Computed values

When a H–O defect pair (Hᵢ–Oᵢ) in 4H-carborundum (4H polytype, charge 0, spin 1/2, about C1 symmetry, nucleus: C with 4 Si at 1.83 to 1.87 Å, 1.83 Å from the atom with the most spin) is calculated with r2SCAN on HSE06 geometries (remark: this charge is never the stable one), the site spin magnetisation (Voronoi-cell integration) is 0.026 electrons.